{"formula": "vapor-phase conversion of MoI4 and SiH2Cl2 into MoHI3 and SiHCl2I by exchange of ligands", "xc": "PW6B95-D3(BJ)//ωB97X-D3(BJ) (ωB97X-V for some structures)", "remark": "not checked against measurements", "transition-state enthalpy relative to the separated reactants at 298 K for the triplet pathway [kJ mol⁻¹]": 68.5}